Calculated properties

With r²SCAN, we obtain for an O atom (neighbours Zn at 1.95 Å (which has 4 O), Zn at 2.02 Å (3 O), Zn at 2.05 Å (4 O), Zn at 2.08 Å (4 O); 3.32 Å from the defect) at an O vacancy (charge +1; the missing O was bonded to 4 Zn; nearest metals Zn at 1.8 Å, Zn at 2.0 Å, Zn at 2.2 Å, Zn at 2.7 Å and Zn at 3.6 Å) in amorphous GaZnO_x (Ga/Zn = 1/5) (remark: a learned potential made the glass; this form is never the stable one in HSE06) a site-projected s spin magnetisation (PAW sphere) of 0.003 electrons and a p contribution to the atom's net spin in its projector augmented-wave (PAW) sphere of 0.032 electrons.